Crystal	System	Theory	Remark	Sphere-projected s population difference for the same atom (defective minus defect-free)
a-InGaZnO4	In atom (with a share of the trapped electrons; neighbours O at 2.10, 2.12 and 2.15 Å; nearest metal Ga at 3.12 Å; 1.69 Å from the defect) at an O vacancy (charge 0; the missing O was bonded to 3 In and 1 Ga; nearest metals In at 1.7 Å, In at 2.2 Å, Ga at 2.2 Å, In at 2.3 Å and Ga at 3.5 Å)	DFT (r2SCAN)	a learned potential made the glass; it may ionize in a larger cell	0.13